Simulation summary

Formula & Symmetry & System & Method & Result \\
\hline
NbPdSi(100) surface & No. 62 & top layer Nb, then Pd & DFT-r2SCAN & outward displacement of the outermost Nb atoms relative to the slab centre -0.41 Å \\
La$_3$Ir$_2$(10-11) surface & No. 148 & top layer Ir, then La and La & DFT-r2SCAN & outward displacement of the outermost Ir atoms relative to the slab centre -0.28 Å \\
CsHg(100) surface & No. 2 & top layer Cs, then Cs and Hg & DFT-r2SCAN & outward displacement of the outermost Cs atoms relative to the slab centre 0.07 Å \\
Cu$_2$ZnSiSeS$_3$(010) surface & No. 8 & top layer CuS, then ZnSiSeS & DFT-r2SCAN & outward displacement of the outermost S atoms relative to the slab centre 0.17 Å; outward displacement of the outermost Cu atoms relative to the slab centre -0.55 Å \\
thallium(I) orthophosphate(10-10) surface & No. 173 & top layer Tl, then O & DFT-r2SCAN & outward displacement of the outermost Tl atoms relative to the slab centre -0.09 Å \\
Ba$_2$BiCoO$_6$(101) surface & No. 139 & top layer half a layer of Bi, then BaO$_2$ & DFT-r2SCAN & outward displacement of the outermost Bi atoms relative to the slab centre -0.02 Å \\
orthorhombic NiGe & Pnma & (101) surface, ending in Ge over Ge and 2 Ni & DFT-r2SCAN & outward displacement of the outermost Ge atoms relative to the slab centre -0.06 Å \\
LaMgRh(001) surface & No. 62 & top layer La, then Rh & DFT-r2SCAN & outward displacement of the outermost La atoms relative to the slab centre -0.10 Å \\
Ba2UO2(PO4)2 & C2/m & (001) surface, ending in O over O and Ba & DFT-r2SCAN & outward displacement of the outermost O atoms relative to the slab centre -0.01 Å \\
BiCu$_3$S$_3$(010) surface & No. 19 & top layer CuS, then Cu & DFT-r2SCAN & outward displacement of the outermost S atoms relative to the slab centre 0.22 Å; outward displacement of the outermost Cu atoms relative to the slab centre -0.68 Å \\
Rb$_2$SiAs$_2$(130) surface & No. 72 & top layer Rb, then As and As & r²SCAN+rVV10 & outward displacement of the outermost Rb atoms relative to the slab centre -0.04 Å \\
scheelite strontium tungstate(112) surface & - & top layer O, then O & DFT-r2SCAN & outward displacement of the outermost O atoms relative to the slab centre -0.06 Å \\
alpha-PbO2-type stannic oxide(110) surface & No. 60 & top layer O, then Sn & DFT-r2SCAN & outward displacement of the outermost O atoms relative to the slab centre -0.01 Å \\
Sc$_6$SiTe$_5$(10-1) surface & No. 12 & top layer Sc, then Sc$_4$SiTe$_5$ & DFT-r2SCAN & outward displacement of the outermost Sc atoms relative to the slab centre -0.56 Å \\
orthorhombic tin(II) fluoride(001) surface & - & top layer F, then Sn & DFT-r2SCAN & outward displacement of the outermost F atoms relative to the slab centre -0.87 Å \\
Ca$_4$PtO$_6$(11-20) surface & No. 167 & top layer Ca$_2$O$_2$, then Ca & DFT-r2SCAN & outward displacement of the outermost O atoms relative to the slab centre -0.03 Å; outward displacement of the outermost Ca atoms relative to the slab centre -0.25 Å \\